Computed values

We ran LDA on monoclinic ordered GeS0.5Te0.5 (space group Cm, #8) (remark: doubtful: it includes the strain energy of another functional's geometry) and found that its ΔHf is -0.20 eV per atom.

We ran r2SCAN on cubic HgCdCs2Cl6 (space group Fm-3m, #225) (remark: doubtful: it includes the strain energy of another functional's geometry) and found that its ΔHf is -1.61 eV per atom.

When monoclinic Zn2Cd2S3Te (space group Pm, #6) is calculated with PET-MAD-S 1.6 (machine-learned potential), the ΔHf is -0.80 eV per atom.

We ran PBE on Ru2RhAl3 (space group P-3m1) and found that its ΔHf is -0.82 eV per atom.